crystal  space group  system  method  remark  result
hexagonal BaCu$_2$Si (10-10) surface  P6$_3$/mmc  7.2 Å film  HSE06  doubtful  near-Fermi-level density of states (DOS, window half-width ≈ 0.2 eV) 0.231 states/eV per atom
tetragonal ScNi$_2$Al$_2$ (100) surface  P4/nmm  3.8 Å film  r²SCAN  -  near-Fermi-level density of states (DOS, window half-width ≈ 0.2 eV) 0.642 states/eV per atom
trigonal Mo$_2$Ru$_3$Ni (11-20) surface  P3m1  8.1 Å film  HSE06  -  near-Fermi-level density of states (DOS, window half-width ≈ 0.2 eV) 0.728 states/eV per atom
rutile VO2  P42/mnm  -  LDA  -  near-Fermi-level density of states (DOS, window half-width ≈ 0.2 eV) 0.535 states/eV per atom; spin polarisation in the vicinity of the Fermi level 83.35 %; largest atomic spin magnetic moment 1.098 μ_B
tetragonal Ta$_4$Ir$_5$Zn (101) surface  P4/mmm  11.4 Å film  r²SCAN+rVV10  -  near-Fermi-level density of states (DOS, window half-width ≈ 0.2 eV) 0.675 states/eV per atom
tetragonal CrIr$_2$Rh (100) surface  I-4m2  5.6 Å film  PBEsol  -  near-Fermi-level density of states (DOS, window half-width ≈ 0.2 eV) 1.283 states/eV per atom; spin polarisation in the vicinity of the Fermi level 15.45 %; largest atomic spin magnetic moment 2.787 μ_B
tetragonal Hf$_5$NbRh$_4$  P4/mmm  -  HSE06  -  near-Fermi-level density of states (DOS, window half-width ≈ 0.2 eV) 0.597 states/eV per atom
YSc2Pd3  P4/mmm  -  optB88-vdW  -  near-Fermi-level density of states (DOS, window half-width ≈ 0.2 eV) 0.677 states/eV per atom
MgScRhPd  -  slab cut parallel to the (110) plane, about 11 Å thick, with Cd for the outermost Mg  HSE06  -  near-Fermi-level density of states (DOS, window half-width ≈ 0.2 eV) 0.289 states/eV per atom
rhombohedral Co$_3$Al$_4$ (0001) surface  R-3m  19.2 Å film  r²SCAN  -  near-Fermi-level density of states (DOS, window half-width ≈ 0.2 eV) 0.680 states/eV per atom
tetragonal ZrAuCu (100) surface  I4mm  8.5 Å film  PBEsol  -  near-Fermi-level density of states (DOS, window half-width ≈ 0.2 eV) 0.758 states/eV per atom
tetragonal Sc$_4$TiIr$_5$ (110) surface  P4/mmm  4.4 Å film  HSE06  doubtful  near-Fermi-level density of states (DOS, window half-width ≈ 0.2 eV) 0.374 states/eV per atom
tetragonal Y$_4$ScS$_4$ (100) surface  I4/m  8.4 Å film  TASK  -  near-Fermi-level density of states (DOS, window half-width ≈ 0.2 eV) 0.475 states/eV per atom
LaN2  C2/c  -  r²SCAN+SOC  -  near-Fermi-level density of states (DOS, window half-width ≈ 0.2 eV) 0.515 states/eV per atom
La2Zn3Al6  P-62m  (10-10) surface, 20.1 Å film  HSE06  -  near-Fermi-level density of states (DOS, window half-width ≈ 0.2 eV) 0.343 states/eV per atom
orthorhombic VW$_3$N$_4$ (100) surface  Imm2  7.1 Å film  HSE06  -  near-Fermi-level density of states (DOS, window half-width ≈ 0.2 eV) 0.295 states/eV per atom
hexagonal CoNi (11-20) surface  P-6m2  3.7 Å film  BEEF-vdW  -  near-Fermi-level density of states (DOS, window half-width ≈ 0.2 eV) 1.779 states/eV per atom; spin polarisation in the vicinity of the Fermi level -80.60 %; largest atomic spin magnetic moment 1.957 μ_B
tetragonal Au$_8$Ag  I4/mmm  -  PBEsol  -  near-Fermi-level density of states (DOS, window half-width ≈ 0.2 eV) 0.285 states/eV per atom
tetragonal Ti$_3$MoC$_4$ (100) surface  I4/mmm  4.3 Å film  HSE06  -  near-Fermi-level density of states (DOS, window half-width ≈ 0.2 eV) 0.282 states/eV per atom
Ti$_3$Pd$_3$Ge$_2$Si  -  slab cut parallel to the (10-10) plane, about 11 Å thick (on the ordered crystal's own axes), with Sn for the outermost Ge  PBEsol  -  near-Fermi-level density of states (DOS, window half-width ≈ 0.2 eV) 0.857 states/eV per atom; spin polarisation in the vicinity of the Fermi level 17.07 %; largest atomic spin magnetic moment 0.655 μ_B
tetragonal Sc$_5$SiTe$_4$ (100) surface  I4/m  4.5 Å film  PBEsol  -  near-Fermi-level density of states (DOS, window half-width ≈ 0.2 eV) 0.800 states/eV per atom
rhombohedral Sc$_4$Pd$_2$Al  R-3m  -  PBEsol  -  near-Fermi-level density of states (DOS, window half-width ≈ 0.2 eV) 0.850 states/eV per atom
rhombohedral Ba$_2$Pd$_6$GaAl (11-20) surface  R-3  6.6 Å film  PBEsol  -  near-Fermi-level density of states (DOS, window half-width ≈ 0.2 eV) 0.473 states/eV per atom
hexagonal MgScCu$_2$ (10-10) surface  P6$_3$/mmc  7.6 Å film  MS-B86bl  -  near-Fermi-level density of states (DOS, window half-width ≈ 0.2 eV) 0.688 states/eV per atom
tetragonal MnGaSn (001) surface  I4/mmm  18.3 Å film  PBEsol+SOC  -  near-Fermi-level density of states (DOS, window half-width ≈ 0.2 eV) 0.664 states/eV per atom; largest atomic spin magnetic moment 2.413 μ_B; max. abs. orbital moment on a single atom 0.029 μ_B
PtAu2  P-3m1  (0001) surface, 14.1 Å film  r²SCAN  -  near-Fermi-level density of states (DOS, window half-width ≈ 0.2 eV) 0.415 states/eV per atom
Y5RhPd4  P4/mmm  (110) surface, 9.8 Å film  HSE06  -  near-Fermi-level density of states (DOS, window half-width ≈ 0.2 eV) 0.497 states/eV per atom
TaMoO4  Cmmm  (100) surface, 10.4 Å film  r²SCAN  -  near-Fermi-level density of states (DOS, window half-width ≈ 0.2 eV) 0.453 states/eV per atom
monoclinic Sr$_5$Ca$_2$ (001) surface  C2/c  5.3 Å film  PBEsol  -  near-Fermi-level density of states (DOS, window half-width ≈ 0.2 eV) 1.235 states/eV per atom
tetragonal Sr$_2$Cu  I4/mcm  -  r²SCAN  -  near-Fermi-level density of states (DOS, window half-width ≈ 0.2 eV) 0.785 states/eV per atom
orthorhombic Au$_6$Ag$_5$In (001) surface  Immm  12.2 Å film  HSEsol  doubtful  near-Fermi-level density of states (DOS, window half-width ≈ 0.2 eV) 0.274 states/eV per atom
Ca3La4  I4/mmm  (101) surface, 11.1 Å film  BLYP  -  near-Fermi-level density of states (DOS, window half-width ≈ 0.2 eV) 1.570 states/eV per atom